1. Si₄GeC₂Sn [Cm, monoclinic]: rev-vdW-DF2 (remark: doubtful: it includes the strain energy of another functional's geometry) energy relative to the composition-weighted average of Si₄Ge₃Sn and Si₄C₃Sn in their P3m1 forms 106.4 meV atom⁻¹
2. Si₈Ge₃C₃Sn₂ [P3m1, trigonal]: PBE (remark: doubtful: the cell and its end members may not have kept one structure) energy relative to the composition-weighted average of Si₄Ge₃Sn and Si₄C₃Sn in their P3m1 forms 132.3 meV atom⁻¹